First-principles data

Calculations on a surface Rh atom (bonded to 9 Rh, and to C of the adsorbate; level with the adsorbate-free surface's top heavy atom; one of 3 alike) beside the adsorbed product of the step InMe3 → InMe2* + Me* on adsorbate-free Rh (111) facet (surface coverage 1.01 nm⁻²) with r2SCAN ΔSCF on r2SCAN+rVV10 geometries (remark: its lab check passed, but had no case like this; the product may have lower forms) yield a core-level Rh 3d5/2 binding energy (from the Fermi level, calibrated to one measured line) of 306.94 eV, a core-level Rh 3d5/2 binding-energy shift (relative to the substrate's own line) of -0.28 eV, an initial-state part of the Rh 3d5/2 shift (relative to the substrate's own line) of -0.34 eV and a final-state (screening) part of the Rh 3d5/2 shift (relative to the substrate's own line) of 0.06 eV.